DFT results

According to SOGGA, titanium iron tin oxide (Ti5FeSn2O) (Cm) (remark: doubtful: it includes the strain energy of another functional's geometry) has a formation energy of -0.84 eV per atom.